Simulation summary

crystal & system & functional & remark & result \\
\hline
fcc Cu(110) with one adsorbed Cu atom per cell & simulation cell covering 108 Å² of surface & LAK + Boltzmann transport & the same calculation in r2SCAN missed its lab check & surface diffuseness 1 − p (0 = fully specular) 0.188; (ρ_film − ρ0)·t/2 for a thick film with two identical surfaces, averaged over current directions 2.48 μΩ cm nm; excess resistivity × film thickness per surface, thick-film limit, for current flow along [1-10] 1.52 μΩ cm nm; excess resistivity × film thickness per surface, thick-film limit, for current flow along [001] 3.45 μΩ cm nm; cross section for diffuse scattering per defect 8.5 Å²; defect-induced increase in the resistivity-thickness product, scaled to a defect density of 1 nm⁻² 1.12 μΩ cm nm \\
fcc Ir(100) with surface roughness modeled by 0.75 monolayer of extra Ir atoms at randomly chosen lattice positions & 2 structures sampled and averaged, surface repeat unit of 118 Å² & PBEsol + Boltzmann transport & the same calculation in r2SCAN missed its lab check & surface diffuseness 1 − p (0 = fully specular) 0.798; dρ/d(1/t) per surface in the thick-film limit 5.86 μΩ cm nm \\